Computed values

HSE run on SrMg2As2 in I4/mmm finished: volume per atom = 24 A^3/atom
optPBE-vdW run on ordered GaTe0.75Se0.25 in P3m1 finished: calculated Eg (direct) = 0.326 eV